Ag3Au4InSr4 (P1, no. 1)
functional: LDA
DOS near E_F (about ±0.4 eV): 0.458 states/eV per atom

Ba2Y2LiAg3 (I4mm)
functional: HSE06
DOS near E_F (about ±0.4 eV): 0.741 states/eV per atom
shear modulus (VRH average): 15.29 GPa
Young's modulus E in the Hill approximation: 39.29 GPa
Γ-point frequency of the computational cell's topmost phonon branch: 287.9 cm^-1
energy of mixing ΔE_mix (reference states: BaYAg2 and BaYLi2, both in space group P4/mmm): -10.86 meV atom⁻¹
Hill-averaged Poisson ratio: 0.285

AgAl4Cu (P4/mmm, no. 123)
functional: r2SCAN
DOS near E_F (about ±0.4 eV): 0.252 states/eV per atom
Γ-point frequency of the computational cell's topmost phonon branch: 324.5 cm^-1

AgAl2CuTa2 (C2/m, no. 12)
functional: HSE06
DOS near E_F (about ±0.4 eV): 0.401 states/eV per atom
energy of mixing ΔE_mix (reference states: TaCuAl and TaAgAl, both in space group Imma): 5.357 meV atom⁻¹

SrCaY2Au4Zn4 (C2/m)
functional: HISS
remark: doubtful: the average over energy may be far from the value at the Fermi level itself, and can even change the other way
DOS near E_F (about ±0.4 eV): 0.500 states/eV per atom

BaGa3Si (I4mm, no. 107)
functional: HSE06
DOS near E_F (about ±0.4 eV): 0.205 states/eV per atom
shear modulus (VRH average): 38.06 GPa
Young's modulus E in the Hill approximation: 93.45 GPa
stiffness matrix element C11: 87.73 GPa
stiffness matrix element C12: 50.52 GPa
stiffness matrix element C13: 32.47 GPa

HfNbSe6Ti (R3, no. 146)
functional: r2SCAN
DOS near E_F (about ±0.4 eV): 0.460 states/eV per atom

AuZn (P4/nmm, no. 129)
functional: r2SCAN
DOS near E_F (about ±0.4 eV): 0.307 states/eV per atom

InGaB2As3Sb (Cm)
functional: OFR2
DOS near E_F (about ±0.4 eV): 0.071 states/eV per atom

Nb3SeTe8 (C2/m, no. 12), shear strain of +1.12% between the [100] and [010] directions
functional: TM
DOS near E_F (about ±0.4 eV): 0.675 states/eV per atom

CaGeZn (Cmcm, no. 63)
functional: r2SCAN+rVV10
DOS near E_F (about ±0.4 eV): 0.225 states/eV per atom

BaGa2Si2Sr (Pmm2, no. 25)
functional: GAM
DOS near E_F (about ±0.4 eV): 0.456 states/eV per atom
energy of mixing ΔE_mix (reference states: SrGaSi and BaGaSi, both in space group P-6m2): 9.135 meV atom⁻¹

MnRh2Sc (P4/mmm, no. 123)
functional: HSE06
DOS near E_F (about ±0.4 eV): 0.291 states/eV per atom
near-E_F spin polarization: -19.13 %
largest on-site spin moment: 4.321 Bohr magnetons

Al6Co4NbTa (I4/mmm, no. 139), +1% isotropic strain within the (100) plane
functional: HSE06
DOS near E_F (about ±0.4 eV): 0.317 states/eV per atom
E(ε) − E(0): 2.461 meV atom⁻¹
mean biaxial stress (tension positive): 3.068 GPa

Rb2PdCuCl6 (Fm-3m)
functional: r2SCAN
DOS near E_F (about ±0.4 eV): 0.236 states/eV per atom
Γ-point frequency of the computational cell's topmost phonon branch: 279.3 cm^-1

AlAs7Au3In3 (R3m, no. 160)
functional: PBEsol
DOS near E_F (about ±0.4 eV): 0.455 states/eV per atom

Z phase (CrNTa)
functional: HSE06
remark: doubtful
DOS near E_F (about ±0.4 eV): 0.233 states/eV per atom

SrAg5 (F-43m)
functional: HSE06
DOS near E_F (about ±0.4 eV): 0.376 states/eV per atom

B2 RuTi (Pm-3m)
functional: r2SCAN
DOS near E_F (about ±0.4 eV): 0.246 states/eV per atom

As2BePb2Sb2Zn (P1, no. 1)
functional: r2SCAN
DOS near E_F (about ±0.4 eV): 0.125 states/eV per atom
Γ-point frequency of the computational cell's topmost phonon branch: 494.6 cm^-1

GeSn2 (P3m1, no. 156)
functional: vdW-DF-cx
DOS near E_F (about ±0.4 eV): 0.151 states/eV per atom

GeInLa2Zn2 (Amm2, no. 38)
functional: optB88-vdW
DOS near E_F (about ±0.4 eV): 0.664 states/eV per atom

Ge4MnTi7 (C2/m, no. 12)
functional: PBEsol
DOS near E_F (about ±0.4 eV): 0.725 states/eV per atom

TiSb2Rh9 (P-3m1), on the lattice of TiV2Rh9
functional: optB86b-vdW
DOS near E_F (about ±0.4 eV): 0.661 states/eV per atom

Cu2Al3 (P-3m1)
functional: WC
DOS near E_F (about ±0.4 eV): 0.257 states/eV per atom

MoNbW10 (P-1, no. 2)
functional: PBEsol
DOS near E_F (about ±0.4 eV): 0.456 states/eV per atom
shear modulus (VRH average): 148.9 GPa
Young's modulus E in the Hill approximation: 384.6 GPa
Hill-averaged Poisson ratio: 0.291
longitudinal wave speed c_L in a polycrystal: 5.335 km s⁻¹
polycrystalline transverse sound velocity: 2.894 km s⁻¹

LaLuScAu3 (I4/mmm)
functional: HSE06
DOS near E_F (about ±0.4 eV): 0.591 states/eV per atom

N4Ti7Zr (Imm2, no. 44)
functional: PBEsol
DOS near E_F (about ±0.4 eV): 0.517 states/eV per atom
shear modulus (VRH average): 120.2 GPa
Young's modulus E in the Hill approximation: 303.5 GPa
Γ-point frequency of the computational cell's topmost phonon branch: 642.6 cm^-1
energy of mixing ΔE_mix (reference states: Zr2N and Ti2N, both in space group P42/mnm): 29.56 meV atom⁻¹
Hill-averaged Poisson ratio: 0.262

C6Hf2MoTa3 (P-3m1, no. 164)
functional: PBEsol
DOS near E_F (about ±0.4 eV): 0.328 states/eV per atom
shear modulus (VRH average): 215.9 GPa
Young's modulus E in the Hill approximation: 526.7 GPa
stiffness matrix element C11: 580.5 GPa
stiffness matrix element C12: 157.7 GPa
stiffness matrix element C13: 198.1 GPa

Sc2TiMnAu8 (I4/mmm)
functional: optB86b-vdW+SOC
DOS near E_F (about ±0.4 eV): 0.391 states/eV per atom
largest on-site spin moment: 3.929 Bohr magnetons
largest single-atom μ_orb (magnitude): 0.041 Bohr magnetons

CdTi3Zn2 (Cmmm, no. 65)
functional: optPBE-vdW
DOS near E_F (about ±0.4 eV): 0.984 states/eV per atom
near-E_F spin polarization: -11.51 %
largest on-site spin moment: 0.529 Bohr magnetons

Au5V (P2/m, no. 10), -0.75% isotropic strain within the (001) plane
functional: HSEsol
DOS near E_F (about ±0.4 eV): 0.287 states/eV per atom
largest on-site spin moment: 2.634 Bohr magnetons
E(ε) − E(0): 1.020 meV atom⁻¹
mean biaxial stress (tension positive): -1.036 GPa